Calculated properties

r2SCAN+rVV10 run on Ba4Sb4Ti (space group P4_2/nmc) finished: quadrupole coupling size (Ti) = 7.12 MHz, highest NQR line (Ti) = 1.53 MHz, field gradient Vzz (Sb) = -5.19 ×10²¹ V/m², field gradient's asymmetry (Sb) = 0.83, quadrupole coupling size (Sb) = 68.1 MHz, highest NQR line (Sb) = 18.5 MHz
DFT-r2SCAN run on AsB2GeNb4 (space group P-6m2) finished: quadrupole coupling size (B) = 0.070 MHz, highest NQR line (B) = 0.035 MHz, field gradient Vzz (As) = -5.26 ×10²¹ V/m², field gradient's asymmetry (As) = 0.00, quadrupole coupling size (As) = 39.5 MHz, highest NQR line (As) = 19.8 MHz
DFT-r2SCAN run on F2Ge2MnTe2 (space group P-4m2) finished: quadrupole coupling size (Ge) = 14.9 MHz, highest NQR line (Ge) = 2.48 MHz, field gradient Vzz (Te) = 6.36 ×10²¹ V/m², field gradient's asymmetry (Te) = 0.43
DFT-r2SCAN run on CaNi2Zn10 (space group Fmmm) finished: quadrupole coupling size (Ni) = 9.90 MHz, highest NQR line (Ni) = 5.00 MHz
DFT-r2SCAN run on Co3Ga2Zn2 (space group R-3m) finished: quadrupole coupling size (Ga) = 25.8 MHz, highest NQR line (Ga) = 12.9 MHz
r2SCAN+rVV10 run on ordered AlSeBr0.5Cl0.5 (space group Cm) finished: quadrupole coupling size (Cl) = 26.0 MHz, highest NQR line (Cl) = 13.0 MHz
DFT-r2SCAN run on HfNbAl (space group Imma) finished: quadrupole coupling size (Nb) = 95.2 MHz, highest NQR line (Nb) = 15.9 MHz, field gradient Vzz (Al) = 3.23 ×10²¹ V/m², field gradient's asymmetry (Al) = 0.85, quadrupole coupling size (Al) = 11.5 MHz, highest NQR line (Al) = 3.10 MHz
DFT-r2SCAN run on BaMgAgSn2 (space group I-4m2) finished: quadrupole coupling size (Mg) = 3.73 MHz, highest NQR line (Mg) = 1.12 MHz, field gradient Vzz (Ag) = -2.53 ×10²¹ V/m², field gradient's asymmetry (Ag) = 0.00, field gradient Vzz (Sn) = -11.2 ×10²¹ V/m², field gradient's asymmetry (Sn) = 0.90